Calculated properties

Task: estimate the DFT-r2SCAN result for tetragonal niobium nitride Nb4N5 (I4/m) ((001) in-plane biaxial strain of +0.8%) (remark: without LO-TO splitting).
Answer: top zone-centre optical mode 636 cm^-1

Task: estimate the PET-OMat-S+D3(BJ) (machine-learned potential) result for Cu2GeCl6 (R-3) (on the lattice of Cu2SnCl6) (remark: without LO-TO splitting).
Answer: top zone-centre optical mode 280 cm^-1

Task: estimate the DFT-PBEsol result for monoclinic PbSnSSe (P2/m) (under uniaxial strain of -1.5% in the [100] direction) (remark: without LO-TO splitting).
Answer: top zone-centre optical mode 204 cm^-1

Q: What does DFT-PBEsol give for hexagonal yttrium cobalt boride YCo3B2 (P6/mmm) (at p = 10 GPa) (remark: without LO-TO splitting)?
A: The top zone-centre optical mode is 668 cm^-1.

Q: What does PET-MAD-S 1.6 (machine-learned potential) give for orthorhombic Fr4BiAsSb4 (Fmm2) (remark: without LO-TO splitting)?
A: The top zone-centre optical mode is 228 cm^-1.

Task: estimate the r²SCAN+D3(BJ) result for monoclinic As2Sb2SeSTe4 (P2/m) (remark: without LO-TO splitting).
Answer: top zone-centre optical mode 216 cm^-1

Q: What does DFT-HSE06 give for monoclinic GeCu2O4 (C2/c) (+2.4% strain along the [100] axis, no transverse cell relaxation) (remark: without LO-TO splitting)?
A: The top zone-centre optical mode is 792 cm^-1.

Task: estimate the DFT-PBEsol result for orthorhombic Al2NP (Pmc2_1) ((010) in-plane biaxial strain of -3%) (remark: without LO-TO splitting).
Answer: top zone-centre optical mode 697 cm^-1